DFT (PBEsol) gives CoPt2Cu5 (I4/mmm) a cell volume per atom of 12 Å³/atom.

DFT (PBEsol) gives Ba2BiVN4 (P4mm) an average DOS within approximately ±0.2 eV of the Fermi level of 0.154 states/eV per atom.

hybrid DFT (HSE06) predicts that SrMgPd2Hg (I-4m2) (with the lattice vectors of SrMgPd2Zn) has an elastic constant C33 of 133.4 GPa, an elastic constant C44 of 22.53 GPa, a polycrystalline Poisson's ratio ν (Hill average) of 0.393, an aggregate compressional wave velocity VP of 3.698 km/s, a polycrystalline shear wave velocity of 1.552 km/s and a Debye temperature from elastic wave velocities of 188.8 K.

HSE06+D3(BJ) predicts that C10H6S2 (P-1) (under 2 GPa) has a theoretical VBM–CBM gap of 2.9 eV.

PET-OMat-S (machine-learned potential) gives TaVPt2Se8 (P-1) (remark: doubtful: it includes the strain energy of another functional's geometry) a ΔEf of -0.5 eV per atom.

PBEsol+D3(BJ) gives Al5N3PAs (Imm2) (biaxially strained by +1% in the (010) plane) a theoretical VBM–CBM gap of 0.0 eV.

DFT (PBEsol) gives MnFe3Ni12 (P4/mmm) a ΔEf of -0.1 eV per atom.

DFT (r2SCAN) predicts that Pb3Be3S2Se4 (Cm) has a hole effective mass (harmonic mean over directions) of 0.613 m0 and a median optical transition energy of 4.831 eV.

DFT (r2SCAN) gives Ag3HfH7 (Fmm2) a theoretical direct gap Eg,dir of 1.672 eV.

DFT (r2SCAN) gives Hf3Ta2WN6 (P3m1) ([11-20] axis strained by +3%, remaining dimensions unchanged) a power reflection coefficient at 589 nm of 40.45 %, a n at 589 nm of 2.924, a k at 589 nm of 2.059, a n at 193 nm of 2.529 and a k at 193 nm of 1.588.

optPBE-vdW gives BaTiRuO6 (P-31m) an average DOS within approximately ±0.4 eV of the Fermi level of 0.804 states/eV per atom.

DFT (PBEsol) predicts that Mg2Pt5P2 (P4/mmm) has an elastic constant C33 of 289.1 GPa, an elastic constant C44 of 66.35 GPa, a polycrystalline Poisson's ratio ν (Hill average) of 0.357, an aggregate compressional wave velocity VP of 4.433 km/s, a polycrystalline shear wave velocity of 2.090 km/s and a Debye temperature from elastic wave velocities of 282.4 K.

hybrid DFT (HSE06) predicts that Pb2MoWO8 (I-4) has a cell volume per atom of 15 Å³/atom.

rSCAN gives CsCl-type HfRu an average DOS within approximately ±0.2 eV of the Fermi level of 0.201 states/eV per atom and a mean carrier speed at the Fermi energy of 7.343 10⁵ m/s.

HSE12 predicts that Hg2PoTe (P4/mmm) (+2% uniaxial strain along [110]) has a theoretical VBM–CBM gap of 0.0 eV.

Hartree-Fock gives MgCN2 (P63/mmc) a theoretical VBM–CBM gap of 12.3 eV.